According to HSE06 on r2SCAN geometries, an O atom (bonded to 1 In, 1 Ga and 2 Zn; 1.76 Å from the defect) at an O vacancy (charge +2; the missing O was bonded to 1 In, 1 Ga and 1 Zn; nearest metals Zn at 1.7 Å, In at 2.1 Å, Ga at 2.9 Å, Zn at 3.2 Å and Zn at 3.5 Å) in amorphous phase of InGaZnO₄ (270 K/ps quench) (remark: such values missed their lab check; a learned potential made the glass; includes a lasting rearrangement of the glass) has a C_Q (e²qQ/h) of ¹⁷O of 2.54 MHz. According to r²SCAN, an O atom (bonded to 2 In and 1 Ga; 2.85 Å from the defect) at an O vacancy holding one H (charge +1; as H on metal; the missing O was bonded to 3 In and 1 Zn; nearest metals In at 1.9 Å, Zn at 2.0 Å, In at 2.5 Å, In at 3.1 Å and Zn at 3.5 Å) in amorphous mixed oxide of indium, gallium and zinc in the atomic proportions 4:2:3 (remark: such values missed their lab check; a learned potential made the glass) has a C_Q (e²qQ/h) of ¹⁷O of 3.81 MHz and an EFG tensor asymmetry of 0.13.